HSE06 gives Al5AgSeS7 (space group R3m) a calculated density of 3.442 g/cm^3, an average distance from each atom to its closest neighbor of 2.349 angstrom, a lattice parameter a of 7.190 angstrom, a unit-cell edge length c of 17.65 angstrom and an avg. 1NN shell distance (Al site) of 2.432 angstrom.